Computed values

When RuNiSi₂ (#123) (at a pressure of 6 GPa) is calculated with DFT-PBE (remark: without LO-TO splitting), the top zone-centre optical mode is 452 1/cm.
When GeSi₂N₄ (#74) is calculated with DFT-PBE, the calculated lowest direct bandgap is 1.851 eV.
When GeSi5N8 (Pm) (+0.8% biaxial strain in the (001) plane) is calculated with GFN1-xTB (tight binding), the strain energy per atom is 1.498 meV atom⁻¹ and the average in-plane normal stress (+ tensile, − compressive) is 2.550 GPa.
We ran DFT (LDA) on Mg4CuGaO6 (P2/m) and found that its formation energy from the elements is -2.5 eV/atom.
When HfVCSi (#160) (at a pressure of 5 GPa) is calculated with DFT-PBEsol, the volume change is -2.631 %.
When CaCoNiAs₂ (#119) is calculated with DFT-PBEsol, the mean atomic volume is 16 A^3/atom.
We ran DFT-PBEsol on Ca2SnZrO6 (Fm-3m) (at 20 GPa) and found that its a is 7.855 angstrom, its volumetric mass density is 5.291 g/cm^3, its mean nearest-neighbour (NN) spacing is 2.119 angstrom, its shortest center-to-vertex distance in the Zr coordination polyhedron is 1.977 angstrom, its maximum first-shell bond length around zirconium is 1.977 angstrom and its volume change is -9.274 %.
We ran WC on simple cubic elemental tin (starting from the R3̄m structure) and found that its mean density of states in a window of roughly ±0.4 eV centred on EF is 0.583 states/eV per atom.
When CoPd₂Pt (#10) (at the lattice parameters of CoPd₂Ni) is calculated with DFT-PBEsol, the mean density of states in a window of roughly ±0.2 eV centred on EF is 1.221 states/eV per atom, the average Fermi velocity is 3.092 10⁵ m/s, the spin polarisation near the Fermi level is -50.98 %, the maximum local spin moment is 1.921 μ_B, the free-carrier plasma energy averaged over all directions is 6.726 eV and the mean ρ0 × λ over crystal directions is 5.456 10⁻¹⁶ Ω m².
When SrMg₂CO (#156) (-1.6% (101̄0) biaxial strain) is calculated with SCAN, the calculated bandgap is 0.0 eV.
When LiGaVS₄ (#74) is calculated with SevenNet-l3i5 (machine-learned potential), the mean atomic volume is 19 A^3/atom.
We ran DFT-PBEsol on Cs₂CuBiCl₆ (#123) and found that its mean atomic volume is 29 A^3/atom.
We ran optB88-vdW on hafnium(IV) silicate (#69) (uniaxial [010] strain of -2.4%, laterally clamped) and found that its conduction-band effective mass is 0.73 m0.
We ran DFT-PBE on CoCrSi₂ (#4) (+6.75% shear, axes [001] and [010]) and found that its mean nearest-neighbour (NN) spacing is 2.304 angstrom, its shortest center-to-vertex distance in the Co coordination polyhedron is 2.239 angstrom and its maximum first-shell bond length around cobalt is 2.960 angstrom.
When unstrained AgZn (phase not stated) is measured, the band gap is 0 eV (metallic, no gap). We ran DFT-PBEsol on β′-AgZn (+1% (001) biaxial strain) and found that its calculated bandgap is 0.0 eV.
We ran DFT-PBE on TiSi₃Ge₄ (#215) and found that its bulk modulus is 67 GPa.